DFT results

Calculations on CuCNSe (#160) with DFT-PBEsol yield a mean electron mass of 0.48 m_e.
With LAK, we obtain for B2NP (#160) (biaxially strained by +1.5% in the (0001) plane) a theoretical band gap of 1.16 eV.
Calculations on wurtzite CdSe (P63mc) (+1% biaxial strain in the (10-10) plane) with DFT-r2SCAN yield a lowest optical phonon at the zone centre (negative if imaginary) of 34.62 cm⁻¹, a mean lattice thermal conductivity at 300 K of 8.028 W/(m K), a lattice thermal conductivity across the c axis at 300 K of 7.863 W/(m K), a lattice thermal conductivity along the c axis at 300 K of 8.358 W/(m K) and a mean lattice thermal conductivity at 300 K with a single isotope of each element of 8.202 W/(m K). In the lab, CdSe (hexagonal, P63mc) shows a thermal conductivity of 6.9 W/(m K) (single crystal, along c, undoped). In the lab, unstrained CdSe (P63mc) shows a thermal conductivity of 9 W/(m K) (300 K, approximate). In the lab, unstrained CdSe (hexagonal, point group 6mm, P63mc) shows a thermal conductivity of 6.2 W/(m K) (single crystal, in the basal plane, 293 K).
With DFT-PBEsol, we obtain for Sc2Ni2Si (#71) (biaxially strained by -0.75% in the (001) plane) a density of states within about 0.2 eV of the Fermi level of 0.815 states/eV per atom, an energy relative to the unstrained cell of 1.445 meV/atom and a mean in-plane stress, positive in tension of -1.997 GPa.
With r2SCAN0, we obtain for Lu2Ag2Se3S (#8) (at a pressure of 2 GPa) a theoretical smallest direct gap of 3.559 eV.
Calculations on Li2SiSe3 (Imm2) with DFT-HSE06 yield a density of 3.403 g/cm³, a mean distance to the nearest neighbour of 2.336 Å, a lattice constant a of 3.805 Å, a lattice constant b of 11.97 Å, a lattice constant c of 5.973 Å and a mean distance from the Si site to its 4 nearest neighbours of 2.309 Å.
With SOGGA11, we obtain for Hg3ZnTe4 (Amm2) (at 1 GPa) a volume of 35.5 Å³/atom.
With WC, we obtain for Au4CuSi (#123) a density of states within about 0.2 eV of the Fermi level of 0.371 states/eV per atom.
Calculations on Cu4SSeTe2 (P3m1) (+3% biaxial strain in the (10-10) plane) with DFT-PBEsol yield a lowest optical phonon at the zone centre (negative if imaginary) of 35.76 cm⁻¹.
With WC, we obtain for ordered Rb0.75K0.25I (#65) (biaxially strained by -1% in the (001) plane) a theoretical band gap of 3.99 eV.
Calculations on WMo5C6 (P-6m2) with DFT-r2SCAN yield a density of states within about 0.4 eV of the Fermi level of 0.203 states/eV per atom.
Calculations on BaAl2Se2Te2 (#66) with DD-RSH-CAM yield a theoretical band gap of 3.41 eV.
Calculations on TaVPd10 (#12) (keeping the HfTaPd10 lattice) with DFT-PBEsol yield a net moment of 0.10 μB/atom.
Calculations on SrZnGaGe2 (#119) with DFT-PBEsol yield a resistivity times mean free path, ρλ (in the basal plane) of 14.30 10⁻¹⁶ Ω m², a resistivity times mean free path, ρλ (along c) of 29.72 10⁻¹⁶ Ω m² and a Poisson's ratio (Hill average) of 0.391.
Calculations on Ti3S4Se2 (#156) with DFT-r2SCAN (remark: doubtful: it includes the strain energy of another functional's geometry) yield an energy of formation of -1.45 eV/atom.
Calculations on CdHgZn2Se4 (#156) (at a pressure of 2 GPa) with PET-OMat-S (machine-learned potential) yield a volume of 25.9 Å³/atom.